DFT results

SrCaTi$_{2}$O$_{6}$ in Ama2 was studied in r2SCAN+rVV10, where its volumetric mass density equals 4.61 g/cc, its ΔE vs. competing phases equals 15 meV atom⁻¹ and its crystal binding energy relative to isolated atoms equals 6.61 eV/atom.
Li$_{8}$GeO$_{6}$ in P6$_{3}$cm was studied in DFT-r2SCAN, where its volumetric mass density equals 2.69 g/cc, its ΔE vs. competing phases equals 4 meV atom⁻¹ and its crystal binding energy relative to isolated atoms equals 4.31 eV/atom.
PbHgO$_{3}$ in R3c was studied in DFT-r2SCAN, where its volumetric mass density equals 10.75 g/cc, its ΔE vs. competing phases equals 33 meV atom⁻¹, its crystal binding energy relative to isolated atoms equals 3.07 eV/atom and its DOS at E$_{F}$ equals 0.05 per eV per atom.
In the lab, BiSe (P-3m1) shows a density of 7.98 g/cm³. Within r2SCAN+rVV10, nevskite (BiSe) in P$\bar{3}$m1 is found to have a volumetric mass density of 7.96 g/cc, a ΔE vs. competing phases of 5 meV atom⁻¹, a crystal binding energy relative to isolated atoms of 2.98 eV/atom and a DOS at E$_{F}$ of 0.06 per eV per atom.
In experiments on TiO(SO4) (orthorhombic, Pmn21), the density is 2.96 g/cm³. TiO(SO4) in P212121 was studied in r2SCAN+rVV10, where its volumetric mass density equals 2.93 g/cc, its ΔE vs. competing phases equals 8 meV atom⁻¹ and its crystal binding energy relative to isolated atoms equals 5.44 eV/atom.
ordered BCl$_{1.5}$I$_{1.5}$ in P$\bar{6}$ was studied in r2SCAN+rVV10, where its volumetric mass density equals 3.09 g/cc, its ΔE vs. competing phases equals 21 meV atom⁻¹ and its crystal binding energy relative to isolated atoms equals 3.21 eV/atom.
TcRe2B4C in P-6m2, no. 187 was studied in DFT-r2SCAN, where its volumetric mass density equals 11.80 g/cc, its ΔE vs. competing phases equals 35 meV atom⁻¹, its crystal binding energy relative to isolated atoms equals 7.05 eV/atom and its DOS at E$_{F}$ equals 0.23 per eV per atom.
CaHgO$_{2}$ in R$\bar{3}$m was studied in r2SCAN+rVV10, where its volumetric mass density equals 6.68 g/cc, its ΔE vs. competing phases equals -90 meV atom⁻¹ and its crystal binding energy relative to isolated atoms equals 4.12 eV/atom.
Within DFT-r2SCAN, Li$_{3}$TlP in P$\bar{3}$m1 is found to have a volumetric mass density of 4.55 g/cc, a ΔE vs. competing phases of 111 meV atom⁻¹, a crystal binding energy relative to isolated atoms of 2.57 eV/atom and a DOS at E$_{F}$ of 0.23 per eV per atom.
Ru$_{3}$AlC in Pm$\bar{3}$m was studied in DFT-r2SCAN, where its volumetric mass density equals 8.95 g/cc, its ΔE vs. competing phases equals 195 meV atom⁻¹, its crystal binding energy relative to isolated atoms equals 6.11 eV/atom and its DOS at E$_{F}$ equals 0.74 per eV per atom.
Within DFT-r2SCAN, Li$_{3}$Ag$_{3}$Pb$_{2}$ in R3m is found to have a volumetric mass density of 8.26 g/cc, a ΔE vs. competing phases of 32 meV atom⁻¹, a crystal binding energy relative to isolated atoms of 2.57 eV/atom and a DOS at E$_{F}$ of 0.25 per eV per atom.
Within DFT (LDA), HfTiSi2 in Amm2 is found to have a volumetric mass density of 7.67 g/cc and a DOS at E$_{F}$ of 0.28 per eV per atom.
Experimentally, NbCl3 (phase not stated) has a density of 3.61 g/cm³ (293 K). NbCl$_{3}$ in P$\bar{6}$2m was studied in rev-vdW-DF2, where its volumetric mass density equals 3.33 g/cc and its ΔE vs. competing phases equals 109 meV atom⁻¹.
Within r2SCAN+rVV10, Rb$_{4}$Zr$_{3}$Se$_{14}$ in C2/c is found to have a volumetric mass density of 4.55 g/cc, a ΔE vs. competing phases of -23 meV atom⁻¹ and a crystal binding energy relative to isolated atoms of 4.01 eV/atom.
Tl$_{3}$TaO$_{4}$ in Imm2 was studied in r2SCAN+rVV10, where its volumetric mass density equals 8.69 g/cc, its ΔE vs. competing phases equals 65 meV atom⁻¹ and its crystal binding energy relative to isolated atoms equals 5.12 eV/atom.
Within DFT-HSE06, Sr$_{2}$La$_{2}$P$_{3}$H in P4/mmm is found to have a volumetric mass density of 4.16 g/cc.
SrPd$_{3}$Tl$_{2}$ in P6mm was studied in DFT-r2SCAN, where its volumetric mass density equals 10.24 g/cc, its ΔE vs. competing phases equals -22 meV atom⁻¹, its crystal binding energy relative to isolated atoms equals 3.53 eV/atom and its DOS at E$_{F}$ equals 0.23 per eV per atom.
BeP$_{2}$O$_{6}$ in P2$_{1}$/c was studied in r2SCAN+rVV10, where its volumetric mass density equals 2.00 g/cc and its crystal binding energy relative to isolated atoms equals 5.62 eV/atom.
Within DFT-r2SCAN, HfCo$_{2}$Si$_{2}$ in I4/mmm is found to have a volumetric mass density of 8.96 g/cc, a ΔE vs. competing phases of -11 meV atom⁻¹, a crystal binding energy relative to isolated atoms of 5.72 eV/atom and a DOS at E$_{F}$ of 0.40 per eV per atom.
Cs$_{2}$CaSnO$_{4}$ in P2/c was studied in DFT-r2SCAN, where its volumetric mass density equals 5.80 g/cc, its ΔE vs. competing phases equals 118 meV atom⁻¹ and its crystal binding energy relative to isolated atoms equals 4.26 eV/atom.
Within r2SCAN+rVV10, Ag$_{2}$GaBSe$_{4}$ in Pc is found to have a volumetric mass density of 5.85 g/cc, a ΔE vs. competing phases of 28 meV atom⁻¹ and a crystal binding energy relative to isolated atoms of 3.63 eV/atom.
Within DFT-r2SCAN, Al$_{3}$BC in P6$_{3}$/mmc is found to have a volumetric mass density of 2.85 g/cc and a crystal binding energy relative to isolated atoms of 5.11 eV/atom.
Within r2SCAN+rVV10, La$_{2}$Ge$_{2}$Br in R$\bar{3}$m is found to have a volumetric mass density of 6.22 g/cc, a ΔE vs. competing phases of 176 meV atom⁻¹, a crystal binding energy relative to isolated atoms of 4.78 eV/atom and a DOS at E$_{F}$ of 0.38 per eV per atom.
Within DFT-r2SCAN, YPdZn in Pnma is found to have a volumetric mass density of 7.44 g/cc, a ΔE vs. competing phases of -40 meV atom⁻¹, a crystal binding energy relative to isolated atoms of 4.00 eV/atom and a DOS at E$_{F}$ of 0.47 per eV per atom.